Calculated properties

* a-GaZnO (Ga:Zn = 1:2), O atom (bonded to 1 Ga and 2 Zn at 1.84 to 1.89 Å), no defects, quench #7: r²SCAN (remark: such values missed their lab check; a learned potential made the glass) quadrupole coupling C_Q of ¹⁷O 4.54 MHz, field-gradient asymmetry η 0.78
* a-InZnO (In:Zn = 2:1), O atom (bonded to 3 In; 3.97 Å from the defect) at an O vacancy holding one H (charge +1; as H on metal; the missing O was bonded to 3 In; nearest metals In at 1.7 Å, In at 2.0 Å, In at 3.3 Å, Zn at 3.5 Å and In at 3.6 Å): r²SCAN (remark: not checked against measurements; a learned potential made the glass; includes a lasting rearrangement of the glass; without the cell's charged background, about 0.2 eV higher per unit of positive charge; with the core hole its sign may differ) initial-state O 1s binding-energy shift (relative to its element's mean in the defect-free film) -0.34 eV, initial-state O 1s binding-energy shift (relative to the same atom without the defect) -0.16 eV
* N dangling bond backed by three Ga, with the N replaced by S, near the SiO2/polar GaN interfaces, interface 2 (SiO2 on N-polar GaN(000-1)), 1.1 Å into the GaN: HISS (remark: one site in one model; the defect moves or rebonds away from this site; the same calculation in HSE06 missed its lab check) transition level above valence band of GaN (+2/0) 1.29 eV
* proton-transfer transition state of the gas-phase ligand exchange Co(CH2CHCH2)(CO)3 + CH3CH(CH3)OH → Co(CH3CH(CH3)O)(CO)3 + CH3CHCH2, reaction path with 2S+1 = 1: ωB97X-D3(BJ) magnitude of the imaginary frequency 1403 cm-1, total Hirshfeld charge on the first reactant's atoms 0.00 e
* polar orthorhombic (Pca2_1) Hf0.5Zr0.5O2, Al on 3.12% of cation sites, Sc on 3.12% of cation sites, compensating O vacancies on 1.56% of O sites, mechanically free, single SQS configuration Hf15Zr15AlScO63, uniform polarization flip, spacer layers turn polar and polar layers turn into spacers: r2SCAN+rVV10 (remark: not checked against measurements) energy of the reversed state relative to the start, with the dopants left in place 20.6 meV per formula unit, spontaneous polarization (half the charge switched along c) 47.0 μC/cm²
* ferroelectric t-PbZr0.5Ti0.5O3(001) (P4mm) between (001)-oriented vanadium plates with no voltage across them, 16 cation planes thick, ending in (Zr,Ti)O2 below and PbO above, ordered alloy, bcc V strained to fit the film, single domain, polarized toward the top interface: RPBE on r2SCAN+rVV10 geometries (remark: the same calculation in HSE06 missed its lab check; the electrode is strained by up to 5.3%; a band edge is near the Fermi level in r2SCAN+rVV10, so carriers may spill into the film) electron barrier (interface that the polarization points away from) 0.09 eV, electron barrier (interface that the polarization points toward) 0.49 eV, hole barrier (interface that the polarization points away from) 2.40 eV, hole barrier (interface that the polarization points toward) 1.99 eV
* gaseous Zn(OiPr)2, name: diisopropoxozinc: binary-encounter-Bethe (BEB) theory on G0W0 levels//ωB97X-D3(BJ) (remark: this method missed its lab check) peak total electron-impact ionization cross section 23.3 Å²
* Ru(0001) surface with a (2×2) overlayer of O in hcp hollows at 0.25 ML coverage, band of the symmetric N-C stretch of CH3 bonded to N (4 modes per cell) at the reacting site after the step Ti(NMe2)4 → Ti(NMe2)3* + NMe2*, cell area 1.0 nm²: GGA-PBEsol (remark: such values missed their lab check in r2SCAN+rVV10; the product may have lower forms) harmonic wavenumber (intensity-weighted mean) 959 cm-1
* amorphous oxide with a metal composition of In:Ga:Zn = 4:1:1, O atom (bonded to 1 In, 1 Ga and 2 Zn; 2.53 Å from the defect) at interstitial H (charge -1; as H on metal; nearest metals Ga at 1.6 Å, Zn at 1.8 Å, In at 2.5 Å, Zn at 2.7 Å and Ga at 3.1 Å): LAK on r2SCAN geometries (remark: such values missed their lab check; a learned potential made the glass; usually not the lowest form at this charge; includes a lasting rearrangement of the glass) quadrupole coupling C_Q of ¹⁷O -3.36 MHz
* amorphous In-Ga-Zn oxide (In:Ga:Zn = 3:1:1), In atom (neighbours O at 2.09, 2.09, 2.16 and 2.24 Å; H at 2.23 Å; nearest metal Ga at 2.83 Å; 2.1 Å from the defect) at an O vacancy with one H 3.0 Å away (charge 0; as H on metal; the missing O was bonded to 2 In, 1 Ga and 1 Zn; the metals nearest to the vacant site are In at 2.0 Å, In at 2.1 Å, In at 2.5 Å, Zn at 2.6 Å and Ga at 3.2 Å): LAK on r2SCAN geometries (remark: a learned potential made the glass; this form is never the stable one in HSE06) net s spin on the atom (in its PAW sphere) 0.045 electrons, net p spin on the atom (in its PAW sphere) 0.038 electrons, net d spin on the atom (in its PAW sphere) 0.008 electrons
* InGaZnO4 (amorphous, quench rate = 270 K/ps), O atom (neighbours Zn at 1.94 Å (which has 4 O), Ga at 1.95 Å (5 O), In at 2.15 Å (6 O), In at 2.24 Å (6 O)), non-defective cell, melt-quench realization 3, spectrum broadened by 1 eV, photon energies calibrated using the experimental ZnO peak: r2SCAN with a full core hole (remark: such values missed their lab check; a learned potential made the glass) onset of the O K-edge absorption (where the cross-section reaches 0.25 Mb) 532.15 eV, centroid of the O K-edge absorption (over 528 to 548 eV) 538.45 eV, peak energy of the O K-edge absorption (1st of 4 peaks) 534.9 eV, peak energy of the O K-edge absorption (2nd of 4 peaks) 536.5 eV, peak energy of the O K-edge absorption (3rd of 4 peaks) 539.8 eV, peak energy of the O K-edge absorption (4th of 4 peaks) 542.9 eV
* β-Si3N4 in P63/m, B on Si's site next to Si on N's site, on the N site with 3 Si neighbours at a mean 1.74 Å, net spin 1 μB at charge -1 and 0 μB at charge -2, in a metastable form at charge -1: HISS (remark: one charge is never the lowest (negative U); the same atoms are lower as another defect; such barriers missed their lab check, and real ones can be far lower) classical capture barrier from the configuration-coordinate curves (electron capture at charge -1) 0.74 eV, Marcus capture barrier (electron capture at charge -1) 0.53 eV